According to HSE06@PBE, ordered Hf0.5Zr0.5O2 (P-4m2, #115) (-0.8% uniaxial deformation along [001]) has a calculated energy gap of 6.22 eV.
According to LDA, Cd2ZnSeTe2 (Imm2, #44) (ε_biax = +2% in the (100) plane) (remark: doubtful: the gap is so narrow that the bands may be inverted) has a harmonic average of the effective mass of holes over crystal directions of 0.089 mₑ.
At the rev-vdW-DF2 level, a sheet of WSe2 (tungsten diselenide) shows a conduction band minimum below the vacuum level of 3.70 eV.
At the PBE0@PBE level, HfZr2SiO8 (Pm) shows a calculated energy gap of 5.52 eV.